First-principles data

Q: What does optB86b-vdW give for Br substituting for Se in Cd2SSe (R-3m) (14.3% Br)?
A: The density of states within about 0.4 eV of the Fermi level is 0.076 states/eV per atom.

Q: What does DFT-PBEsol give for double perovskite Cs₂AgInF₆?
A: The volume is 18.3 Å³/atom.

Q: What does PBE+D3 give for the C_N defect in cubic Ge₃N₄ (germanium nitride) (I4̄3d) (on 1 of 16 sublattice sites) (remark: doubtful: it includes the strain energy of another functional's geometry)?
A: The substitution energy is 2.19 eV.

Task: estimate the DFT-PBEsol result for rhombohedral Cu₅Zn₂ (R3̄m) (remark: doubtful: it includes the strain energy of another functional's geometry).
Answer: formation energy -0.02 eV/atom

Q: What does DFT-PBE give for the Ga_In defect in body-centered tetragonal indium (3.7% Ga-doped)?
A: The density of states within about 0.4 eV of the Fermi level is 0.462 states/eV per atom.

Q: What does HSEsol give for the (010) surface of Al3InP2Sb2 (Cm) (10.6 Å film)?
A: The calculated band gap is 1.42 eV.

Q: What does DFT-PBE give for cubic Rb₂KScH₆ (Fm3̄m)?
A: The lattice constant a is 9.184 Å, the density is 2.239 g/cm³, the mean distance to the nearest neighbour is 2.309 Å and the mean distance from Rb to its 12 nearest neighbours is 3.261 Å.

Task: estimate the DFT-PBEsol result for a (112̄0)-oriented surface of hexagonal SrCuSb (P6₃/mmc) (4.5 Å thin film).
Answer: ionization energy 3.89 eV

Task: estimate the DFT-PBE result for the Pt_Ni defect in tetragonal NiCuAl₂ (P4/mmm) (12.5% Pt-doped).
Answer: density of states within about 0.4 eV of the Fermi level 0.247 states/eV per atom

Task: estimate the LAK result for triclinic ordered Mg₀.₇₅Zn₀.₂₅Cl₂ (P1) (remark: doubtful: it includes the strain energy of another functional's geometry).
Answer: energy of mixing from ZnCl2 and MgCl2 in the Pna21 structure 0.571 meV/atom

Q: What does vdW-DF2 give for monoclinic SnBiSbTe₄ (C2/m) (remark: doubtful: the gap is so narrow that the bands may be inverted)?
A: The hole mass (harmonic mean over directions) is 0.056 m_e.

Q: What does DFT-r2SCAN give for a (100)-oriented surface of orthorhombic NiFe (Pmmn) (3.8 Å thin film)?
A: The calculated band gap is 0.00 eV.

Task: estimate the PET-OMat-S (machine-learned potential) result for monoclinic ordered PbSi₁.₅Ge₂.₅ (Cm).
Answer: bulk modulus 52 GPa

Task: estimate the HSE06@PBE result for the (101) surface of Bi2O2Se (I4/mmm) (3.7 Å film).
Answer: calculated band gap 2.44 eV

Q: What does DFT-PBE give for a (112̄0)-oriented surface of rhombohedral ordered PbTe₀.₅S₀.₅ (R3̄m) (8.9 Å thin film)?
A: The ionization energy is 4.76 eV.

Q: What does DFT-PBE give for the P_Ge defect (site 8 of 8) in triclinic ordered Sn₀.₀₆₂₅Si₀.₄₃₇₅Ge₀.₅ (P1) (on 1 of 16 sublattice sites)?
A: The calculated widest gap near the Fermi level is 0.233 eV and the calculated gap between filled and empty levels is 0.000 eV.

Q: What does SevenNet-l3i5 (machine-learned potential) give for a (100)-oriented surface of orthorhombic La₂Cu₂Cd (Cmmm) (8.7 Å thin film)?
A: The surface energy is 0.62 J/m2.

Task: estimate the DFT-PBEsol result for CoCu2 (C2/m).
Answer: net magnetic moment 0.49 μB/atom

Task: estimate the MACE-MPA-0 (machine-learned potential) result for a neutral Zr vacancy in ZrTiO4 (P2/c) (36-atom cell, from the pure elements).
Answer: formation energy 12.75 eV

Task: estimate the DFT-PBEsol result for a (101̄0)-oriented slab of BaMg₂ (thickness ≈ 11 Å, Cd substituted for the outermost Mg).
Answer: density of states within about 0.2 eV of the Fermi level 0.932 states/eV per atom

Q: What does rev-vdW-DF2 give for the (11-20) surface of GeSiCSn (P3m1) (7.4 Å film)?
A: The ionization energy is 4.72 eV.

Task: estimate the r2SCAN+D3(BJ)-ATM result for the (10-10) surface of Pt2Al3 (P-3m1) (7.3 Å film) (remark: doubtful).
Answer: density of states within about 0.2 eV of the Fermi level 0.234 states/eV per atom

Task: estimate the DFT-PBEsol result for the neutral V_Mn defect in cubic MnZn (Pm3̄m) (32-atom supercell, Mn-rich conditions).
Answer: formation energy 0.50 eV

Q: What does DFT-PBEsol give for hexagonal Al₂CO (aluminum monoxycarbide) (P6̄m2)?
A: The density is 3.242 g/cm³, the mean distance to the nearest neighbour is 1.994 Å and the mean distance from Al to its 4 nearest neighbours is 2.004 Å.
Experiment gives Al2CO (wurtzite type, P63mc) a density of 3.09 g/cm³ (X-ray density, x-ray diffraction).

Q: What does PBE+D3 give for the As_S defect in niningerite (magnesium sulfide) (on 1 of 27 sublattice sites)?
A: The net spin moment of the cell is 1 μB and the largest spin moment on one atom is 0.637 μB.

Task: estimate the HSE06@PBE result for wurtzite-derived zinc silicon nitride.
Answer: calculated band gap 4.67 eV

Task: estimate the DFT-r2SCAN result for W3Mo2 (C2/m).
Answer: density of states within about 0.2 eV of the Fermi level 0.457 states/eV per atom

Q: What does DFT-PBEsol give for a (112̄0)-oriented surface of hexagonal LiCdSn (P6₃/mmc) (7.2 Å thin film)?
A: The work function is 4.36 eV.

Q: What does PW91 give for monoclinic ordered NaAgSb₂Se₃.₅S₀.₅ (Cm) (remark: doubtful: it includes the strain energy of another functional's geometry)?
A: The formation energy is -0.43 eV/atom.

Task: estimate the DFT-PBEsol result for a (111)-oriented slab of Mo (molybdenum) (≈8-Å-thick layer).
Answer: lattice constant a 4.428 Å, mean distance to the nearest neighbour 2.560 Å and height between the outermost atoms 6.700 Å

Task: estimate the DFT-PBE result for a (101̄0)-oriented slab of ZnTe (zinc telluride) (thickness ≈ 11 Å, Se substituted for the outermost Te).
Answer: electron affinity 4.07 eV

Q: What does DFT (LDA) give for a (110)-oriented slab of CsCl (cesium chloride) (thickness ≈ 8 Å, Tl substituted for the outermost Cs)?
A: The calculated band gap is 2.16 eV.